Simulation summary

1. cubic HfC in Fm-3m, mode I cleavage on (100), cleavage across an interplanar gap of 2.32 Å, exposing Hf and C atoms on each side: r2SCAN rigid-body separation energy E$_{sep}$ at a crack opening of 0.15 Å 0.162 J m⁻², rigid-body separation energy E$_{sep}$ at a crack opening of 0.3 Å 0.527 J m⁻², rigid-body separation energy E$_{sep}$ at a crack opening of 0.45 Å 0.970 J m⁻², rigid-body separation energy E$_{sep}$ at a crack opening of 0.6 Å 1.420 J m⁻², rigid-body separation energy E$_{sep}$ at a crack opening of 0.8 Å 1.973 J m⁻², rigid-body separation energy E$_{sep}$ at a crack opening of 1.05 Å 2.535 J m⁻²
2. cubic TiN in Fm-3m, decohesion at a (100) layer of manganese atoms substituting for titanium, areal density of Mn 2.79 per nm² (1 every 4 planar primitive cells), neutral cell, cut across a 2.12 Å interlayer gap, mixed Ti/N termination on each face: r2SCAN rigid-body separation energy E$_{sep}$ at a crack opening of 0.25 Å 0.436 J m⁻², rigid-body separation energy E$_{sep}$ at a crack opening of 0.38 Å 0.808 J m⁻², rigid-body separation energy E$_{sep}$ at a crack opening of 0.45 Å 1.013 J m⁻², rigid-body separation energy E$_{sep}$ at a crack opening of 0.65 Å 1.561 J m⁻², rigid-body separation energy E$_{sep}$ at a crack opening of 0.9 Å 2.114 J m⁻², rigid-body separation energy E$_{sep}$ at a crack opening of 1.4 Å 2.750 J m⁻²
3. hexagonal TaN in P-6m2, decohesion at a (10-10) layer of phosphorus atoms substituting for nitrogen, WC prototype, P coverage 2.95 nm⁻², i.e. 1 P per 4 primitive in-plane cells, charge-neutral supercell, cut through an interplanar gap of 1.70 Å, one face N-terminated and the other Ta-terminated: r2SCAN (remark: r2SCAN probably overstates the clean faces' magnetism; the guest affects this cut only indirectly) rigid-body separation energy E$_{sep}$ at a crack opening of 2.2 Å 6.261 J m⁻², ideal work of separation (rigid, fully separated) 6.466 J m⁻²
4. hexagonal TiB$_{2}$ in P6/mmm, mode I cleavage on (0001), structure type: AlB$_{2}$, bulk layer spacing at the cut: 1.61 Å, terminations of the two faces: Ti/B: r2SCAN (remark: r2SCAN probably overstates the clean faces' magnetism) rigid-body separation energy E$_{sep}$ at a crack opening of 0.15 Å 0.214 J m⁻², rigid-body separation energy E$_{sep}$ at a crack opening of 0.3 Å 0.739 J m⁻², rigid-body separation energy E$_{sep}$ at a crack opening of 0.45 Å 1.440 J m⁻², rigid-body separation energy E$_{sep}$ at a crack opening of 0.6 Å 2.224 J m⁻², rigid-body separation energy E$_{sep}$ at a crack opening of 0.66 Å 2.546 J m⁻², rigid-body separation energy E$_{sep}$ at a crack opening of 0.8 Å 3.293 J m⁻²
5. CoSi2 in Fm-3m, cleavage through a sheet of Mn on Co sites in the (111) plane, fluorite-type structure, 2.05 Mn per nm² or 1 per 4 primitive cells of the plane, neutral cell, cut between atomic planes 1.53 Å apart, with Si outermost on both sides: r2SCAN rigid-body separation energy E$_{sep}$ at a crack opening of 0.25 Å 0.405 J m⁻², rigid-body separation energy E$_{sep}$ at a crack opening of 0.45 Å 0.990 J m⁻², rigid-body separation energy E$_{sep}$ at a crack opening of 0.65 Å 1.566 J m⁻², rigid-body separation energy E$_{sep}$ at a crack opening of 0.9 Å 2.169 J m⁻², rigid-body separation energy E$_{sep}$ at a crack opening of 1.4 Å 2.899 J m⁻², rigid-body separation energy E$_{sep}$ at a crack opening of 2.2 Å 3.212 J m⁻²
6. ZrAl3 in I4/mmm, cleavage on the (100) plane, D023 structure, cut between atomic planes 2.00 Å apart, with Zr and Al outermost on both sides: r2SCAN rigid-body separation energy E$_{sep}$ at a crack opening of 1.05 Å 2.127 J m⁻², rigid-body separation energy E$_{sep}$ at a crack opening of 1.4 Å 2.772 J m⁻², rigid-body separation energy E$_{sep}$ at a crack opening of 1.9 Å 3.251 J m⁻², rigid-body separation energy E$_{sep}$ at a crack opening of 2.6 Å 3.476 J m⁻², rigid-body separation energy E$_{sep}$ at a crack opening of 3.6 Å 3.574 J m⁻², ideal work of separation (rigid, fully separated) 3.632 J m⁻²
7. cubic AlAs in F-43m, mode I cleavage on (111), complementary Al- and As-terminated surfaces, initial interplanar distance 2.46 Å at the cleavage plane: r2SCAN rigid-body separation energy E$_{sep}$ at a crack opening of 0.15 Å 0.081 J m⁻², rigid-body separation energy E$_{sep}$ at a crack opening of 0.3 Å 0.271 J m⁻², rigid-body separation energy E$_{sep}$ at a crack opening of 0.45 Å 0.519 J m⁻², rigid-body separation energy E$_{sep}$ at a crack opening of 0.6 Å 0.791 J m⁻², rigid-body separation energy E$_{sep}$ at a crack opening of 0.65 Å 0.884 J m⁻², rigid-body separation energy E$_{sep}$ at a crack opening of 0.8 Å 1.160 J m⁻²
8. cubic Pb in Fm-3m, mode I cleavage on (110), bulk interplanar distance at the cut d = 1.77 Å: r2SCAN rigid-body separation energy E$_{sep}$ at a crack opening of 0.15 Å 0.016 J m⁻², rigid-body separation energy E$_{sep}$ at a crack opening of 0.3 Å 0.054 J m⁻², rigid-body separation energy E$_{sep}$ at a crack opening of 0.45 Å 0.105 J m⁻², rigid-body separation energy E$_{sep}$ at a crack opening of 0.6 Å 0.164 J m⁻², rigid-body separation energy E$_{sep}$ at a crack opening of 0.8 Å 0.247 J m⁻², rigid-body separation energy E$_{sep}$ at a crack opening of 1.05 Å 0.350 J m⁻²
9. VAl3 in I4/mmm, cleavage on the (110) plane, D022 structure, cut between atomic planes 1.32 Å apart, with Al outermost on one side and V and Al on the other: r2SCAN (remark: r2SCAN probably overstates the clean faces' magnetism) rigid-body separation energy E$_{sep}$ at a crack opening of 0.15 Å 0.129 J m⁻², rigid-body separation energy E$_{sep}$ at a crack opening of 0.3 Å 0.445 J m⁻², rigid-body separation energy E$_{sep}$ at a crack opening of 0.45 Å 0.864 J m⁻², rigid-body separation energy E$_{sep}$ at a crack opening of 0.6 Å 1.307 J m⁻², rigid-body separation energy E$_{sep}$ at a crack opening of 0.8 Å 1.837 J m⁻², rigid-body separation energy E$_{sep}$ at a crack opening of 1.05 Å 2.404 J m⁻²
10. tetragonal MoSi$_{2}$ in I4/mmm, decohesion at a (001) layer of phosphorus atoms substituting for silicon, C11b structure, 2.44 P per nm² or 1 per 4 primitive cells of the plane, charge-neutral cell, cleaved between atomic planes 1.33 Å apart, Si-terminated on both sides: r2SCAN rigid-body separation energy E$_{sep}$ at a crack opening of 2.2 Å 4.287 J m⁻², ideal work of separation (rigid, fully separated) 4.605 J m⁻²
11. cubic Mo in Im-3m, decohesion at a (100) layer of zirconium atoms substituting for molybdenum, Γ_Zr = 2.52 nm⁻² (1 per 4 primitive 2D cells), cell charge q = 0, cleaved between atomic planes spaced by 1.58 Å: r2SCAN (remark: r2SCAN probably overstates the clean faces' magnetism) rigid-body separation energy E$_{sep}$ at a crack opening of 0.25 Å 0.422 J m⁻², rigid-body separation energy E$_{sep}$ at a crack opening of 0.45 Å 1.106 J m⁻², rigid-body separation energy E$_{sep}$ at a crack opening of 0.65 Å 1.891 J m⁻², rigid-body separation energy E$_{sep}$ at a crack opening of 0.9 Å 2.856 J m⁻², rigid-body separation energy E$_{sep}$ at a crack opening of 1.4 Å 4.431 J m⁻², rigid-body separation energy E$_{sep}$ at a crack opening of 2.2 Å 5.921 J m⁻²
12. Co in P63/mmc, cleavage through a sheet of Ir on Co sites in the (0001) plane, 4.78 Ir per nm² or 1 per 4 primitive cells of the plane, neutral cell, cut between atomic planes 1.98 Å apart: PBEsol rigid-body separation energy E$_{sep}$ at a crack opening of 0.25 Å 0.431 J m⁻², rigid-body separation energy E$_{sep}$ at a crack opening of 0.45 Å 1.099 J m⁻², rigid-body separation energy E$_{sep}$ at a crack opening of 0.52 Å 1.353 J m⁻², rigid-body separation energy E$_{sep}$ at a crack opening of 0.65 Å 1.818 J m⁻², rigid-body separation energy E$_{sep}$ at a crack opening of 0.9 Å 2.639 J m⁻², rigid-body separation energy E$_{sep}$ at a crack opening of 1.4 Å 3.812 J m⁻²
13. orthorhombic NiSi in Pnma, mode I cleavage on (100), structure type: MnP, cell edges: b < a < c, plane spacing at cut: 0.73 Å, termination: Si (both sides): r2SCAN rigid-body separation energy E$_{sep}$ at a crack opening of 1.4 Å 3.730 J m⁻², rigid-body separation energy E$_{sep}$ at a crack opening of 1.9 Å 4.348 J m⁻², rigid-body separation energy E$_{sep}$ at a crack opening of 2.6 Å 4.681 J m⁻², rigid-body separation energy E$_{sep}$ at a crack opening of 3.6 Å 4.853 J m⁻², ideal work of separation (rigid, fully separated) 4.900 J m⁻²
14. trigonal Al$_{3}$Ni$_{2}$ in P-3m1, mode I cleavage on (01-12), D5₁₃, cleaved between planes 1.83 Å apart, Ni and Al outermost on both faces: r2SCAN (remark: the indices depend on the axes' setting, which may be turned 180° about c from the usual one) rigid-body separation energy E$_{sep}$ at a crack opening of 1.4 Å 3.058 J m⁻², rigid-body separation energy E$_{sep}$ at a crack opening of 1.9 Å 3.680 J m⁻², rigid-body separation energy E$_{sep}$ at a crack opening of 2.6 Å 4.035 J m⁻², rigid-body separation energy E$_{sep}$ at a crack opening of 3.6 Å 4.184 J m⁻², ideal work of separation (rigid, fully separated) 4.217 J m⁻²
15. Ru in P63/mmc, cleavage through a sheet of In on Ru sites in the (0001) plane, 3.95 In per nm² or 1 per 4 primitive cells of the plane, neutral cell, cut between atomic planes 2.13 Å apart: r2SCAN (remark: r2SCAN probably overstates the clean faces' magnetism) rigid-body separation energy E$_{sep}$ at a crack opening of 0.25 Å 0.399 J m⁻², rigid-body separation energy E$_{sep}$ at a crack opening of 0.45 Å 0.995 J m⁻², rigid-body separation energy E$_{sep}$ at a crack opening of 0.54 Å 1.284 J m⁻², rigid-body separation energy E$_{sep}$ at a crack opening of 0.65 Å 1.637 J m⁻², rigid-body separation energy E$_{sep}$ at a crack opening of 0.9 Å 2.382 J m⁻², rigid-body separation energy E$_{sep}$ at a crack opening of 1.4 Å 3.489 J m⁻²
16. tetragonal IrO$_{2}$ in P4$_{2}$/mnm, mode I cleavage on (101), structure type: rutile, bulk interlayer distance at the cut: 0.99 Å, termination: O on each side: r2SCAN rigid-body separation energy E$_{sep}$ at a crack opening of 1.05 Å 3.603 J m⁻², rigid-body separation energy E$_{sep}$ at a crack opening of 1.4 Å 4.110 J m⁻², rigid-body separation energy E$_{sep}$ at a crack opening of 1.9 Å 4.432 J m⁻², rigid-body separation energy E$_{sep}$ at a crack opening of 2.6 Å 4.589 J m⁻², rigid-body separation energy E$_{sep}$ at a crack opening of 3.6 Å 4.643 J m⁻², ideal work of separation (rigid, fully separated) 4.652 J m⁻²
17. hexagonal AlTi$_{2}$N in P6$_{3}$/mmc, mode I cleavage on (0001), MAX phase, separated at the Ti–Al interplanar gap (2.24 Å): r2SCAN (remark: r2SCAN probably overstates the clean faces' magnetism) rigid-body separation energy E$_{sep}$ at a crack opening of 1.05 Å 2.414 J m⁻², rigid-body separation energy E$_{sep}$ at a crack opening of 1.4 Å 3.214 J m⁻², rigid-body separation energy E$_{sep}$ at a crack opening of 1.9 Å 4.001 J m⁻², rigid-body separation energy E$_{sep}$ at a crack opening of 2.6 Å 4.458 J m⁻², rigid-body separation energy E$_{sep}$ at a crack opening of 3.6 Å 4.635 J m⁻², ideal work of separation (rigid, fully separated) 4.698 J m⁻²
18. cubic Ir in Fm-3m, decohesion at a (111) layer of lanthanum atoms substituting for iridium, Γ_La = 3.91 nm⁻² (1 per 4 primitive 2D cells), cell charge q = 0, cleaved between atomic planes spaced by 2.22 Å: r2SCAN (remark: r2SCAN probably overstates the clean faces' magnetism) ideal work of separation (rigid, fully separated) 4.010 J m⁻²
19. orthorhombic PtSi in Pnma, mode I cleavage on (100), structure type: MnP, cell edges: b < a < c, plane spacing at cut: 0.81 Å, termination: Si (both sides): r2SCAN (remark: in r2SCAN the structure is unstable, or nearly so, even before it's strained) rigid-body separation energy E$_{sep}$ at a crack opening of 0.15 Å 0.120 J m⁻², rigid-body separation energy E$_{sep}$ at a crack opening of 0.3 Å 0.414 J m⁻², rigid-body separation energy E$_{sep}$ at a crack opening of 0.45 Å 0.794 J m⁻², rigid-body separation energy E$_{sep}$ at a crack opening of 0.55 Å 1.065 J m⁻², rigid-body separation energy E$_{sep}$ at a crack opening of 0.6 Å 1.201 J m⁻², rigid-body separation energy E$_{sep}$ at a crack opening of 0.8 Å 1.725 J m⁻²